Compound	Space group	Functional	Formation enthalpy [eV per atom]
ordered Ba0.875Ca0.125O2	Cm	DFT (PBEsol)	-1.97
Na3BiNi2O6	C2/m	r2SCAN meta-GGA	-1.44
Sr3Al2P4	C2/c	r2SCAN meta-GGA	-1.19
ZrTi2N	Cmmm	r2SCAN meta-GGA	-1.11
Ba2Pt3	Cmce	r2SCAN meta-GGA	-0.91
LiCa4Ag3	Pmm2	DFT (PBEsol)	-0.23
MgAl2C2	P3m1	r2SCAN meta-GGA	0.05
Pb2Y2O7	Fd-3m	r²SCAN+rVV10	-2.38